* aqueous conversion of [Mg(HPO4)(H2O)5] (octahedral, singlet, ligand bound by 1 phosphoryl O, protonated at phosphoryl O) to [Mg(HPO4)(H2O)4] (trigonal bipyramidal, singlet, ligand bound by 1 phosphoryl O, protonated at phosphoryl O), balanced by liquid water; ligand, in any protonation state: phosphate: LC-ωPBE-D3(BJ)/SMD//B3LYP-D4 with no outer waters (remark: not checked against measurements) standard Gibbs energy change at 25 °C 14.7 kJ/mol
* O-precovered Ru(0001) (θ = 0.25 ML, hcp hollows, 2×2 structure), MoO2Cl2 adsorbed, 1.01 nm² periodic slab model: RPBE//r2SCAN+rVV10 (remark: not checked against measurements) molecular adsorption energy (negative if bound) -0.09 eV
* Mo (Im-3m), S trapped at a vacancy, S adjacent to 13 Mo: PBEsol on rescaled r2SCAN geometries (remark: not checked against measurements) binding energy of interstitial S to the vacancy (positive if they attract, without zero-point energy) 5.84 eV, binding energy of interstitial S to the vacancy (positive if they attract, with zero-point energy from r2SCAN) 5.89 eV
* atomic Cl adlayer on the Mo/Si-terminated (110) surface of tetragonal MoSi₂, periodic surface cell of 1.25 square nanometres: rev-vdW-DF2 work function (7.2 per nm²) 5.92 eV, mean Bader charge per adsorbate (7.2 per nm²) -0.55 e, work function (8.8 per nm²) 5.78 eV, mean Bader charge per adsorbate (8.8 per nm²) -0.57 e, work function (9.6 per nm²) 5.58 eV, mean Bader charge per adsorbate (9.6 per nm²) -0.57 e
* a free-standing (100) film of 6 cation layers cut from rutile (P42/mnm) SnO2, 2×1 cell, with 1 × (O replaced by 2 Cl) on each face per 30 Å² cell: r2SCAN on r2SCAN+rVV10 geometries (remark: not checked against measurements) surface energy (mean of both faces, relative to the crystal and free HCl and H2O at 0 K) 0.82 J/m², energy relative to the bulk rutile (P42/mnm) phase and free HCl and H2O at 0 K 258.6 meV per cation, energy change from the bare film (per O replaced by 2 Cl, taking up HCl and giving off H2O, negative if favorable) -1.204 eV, magnitude of the difference between its faces' vacuum levels 0.00 eV
* gas-phase reaction Si(tBu)F3 → SiHF3 + Me2C=CH2: PBE0-D3(BJ) magnitude of the transition state's imaginary frequency 656 cm-1, C-H distance in the transition state (breaking bond) 1.752 Å, Si-C distance in the transition state (breaking bond) 2.099 Å, Si-H distance in the transition state (forming bond) 1.579 Å
* Ge-doped t-Hf₀.₅Zr₀.₅O₂ (P42/nmc, 6.25% Ge on cation sites), epitaxially strained to the (111) plane of the polar phase at -3% biaxial strain, in its own lowest-energy orientation, single Hf₁₅Zr₁₅Ge₂O₆₄ SQS: r2SCAN+rVV10 (remark: not checked against measurements; the tetragonal cell is distorted, and is tetragonal only on average) shortest edge of the pseudocubic cell 5.041 Å, middle edge of the pseudocubic cell 5.048 Å, longest edge of the pseudocubic cell 5.253 Å
* zincblende SiGe (F-43m), C at the Si position next to a H interstitial, an ordered alloy, charge 0, spin 1/2, about C3v symmetry, nucleus: Ge with 4 Si at 2.39 to 2.40 Å, 3.65 Å from the atom with the most spin, mean of 3 alike: DD-PBE0 on HSE06 geometries (remark: the isotropic part lacks core polarization) isotropic ⁷³Ge hyperfine coupling a -17.1 MHz, axial ⁷³Ge hyperfine coupling b (A∥ = a + 2b) -1.48 MHz